{"formula": "[In(C3H11N2)(OH)(H2O)4]³⁺ dissolved in water", "case": "octahedral, singlet, ligand bound by 1 amine N, protonated at amine N; ligand, in any protonation state: 1,3-diaminopropane", "xc": "ωB97M-V/SMD//B3LYP-D4 with no outer waters", "Wiberg bond order from In to the ligand's amine N": 0.40, "Wiberg bond order from In to hydroxide": 0.55, "lowest Wiberg bond order from In to water": 0.28, "highest Wiberg bond order from In to water": 0.29}